HSE run on Pb₂CN₂BrCl (Cm, monoclinic) finished: enthalpy of mixing ΔH_mix from the C2/m end members Pb₂CN₂Cl₂ and Pb₂CN₂Br₂ = 1.323 meV/atom